First-principles data

[r2SCAN meta-GGA] ZrNbMn2FeZn (No. 12): density = 7.54 g/cm³, cohesive energy = 4.21 eV/atom, states at Fermi level = 0.858 per eV per atom
[r2SCAN meta-GGA] Sc2Ge (No. 189), no spin: density = 4.36 g/cm³, cohesive energy = 4.72 eV/atom, states at Fermi level = 1.133 per eV per atom
[r2SCAN+rVV10] Cr2SnBi4 (No. 11): density = 8.87 g/cm³, energy above competing phases = 69 meV/atom, cohesive energy = 2.95 eV/atom, states at Fermi level = 0.25 per eV per atom
[r2SCAN meta-GGA] Ti10NbW2MoN14 (P1): density = 7.51 g/cm³, energy above competing phases = 95 meV/atom
[r2SCAN meta-GGA] Zr2CuSi (Pnma): density = 6.49 g/cm³, energy above competing phases = 41 meV/atom, cohesive energy = 5.60 eV/atom, states at Fermi level = 0.72 per eV per atom
[r2SCAN+U] Co3Fe8O14(OH)2 (No. 8): density = 4.82 g/cm³, energy above competing phases = 48 meV/atom
[r2SCAN+U] CuNi2PtO5 (No. 2): density = 7.95 g/cm³, energy above competing phases = 86 meV/atom
[r2SCAN+U] Bi10Fe8O27 (Cm): density = 7.75 g/cm³, energy above competing phases = 31 meV/atom
[r2SCAN meta-GGA] LaAgRuO4 (No. 26): density = 6.83 g/cm³, energy above competing phases = 91 meV/atom, cohesive energy = 5.35 eV/atom, states at Fermi level = 0.20 per eV per atom
[r2SCAN meta-GGA] MoO (P41): density = 7.82 g/cm³, energy above competing phases = 108 meV/atom, cohesive energy = 5.71 eV/atom
[r2SCAN meta-GGA] CaBi2ZrS6 (P2/c): density = 4.48 g/cm³, energy above competing phases = 62 meV/atom, cohesive energy = 4.19 eV/atom
[r2SCAN+rVV10] ZrP2 (No. 62): density = 5.07 g/cm³, cohesive energy = 5.47 eV/atom, states at Fermi level = 0.127 per eV per atom [measured: density = 5.098 g/cm³ (X-ray)]